Simulation summary

When cleavage along a (0001) plane doped with Fe at Co sites in Co (P63/mmc, no. 194) (Fe coverage 4.78 atoms nm⁻² or 1 per 4 primitive 1×1 cells, no net cell charge, cleavage through a 1.98 Å interlayer gap) is calculated with r²SCAN on rescaled PBEsol geometries (remark: the same calculation in PBEsol missed its lab check), the change in the relaxed work of separation per Fe atom (its segregation energy from the crystal to the new surface, negative if it embrittles) is 0.07 eV and the relative change in the relaxed work of separation (from the pure crystal's) is 1.2 %.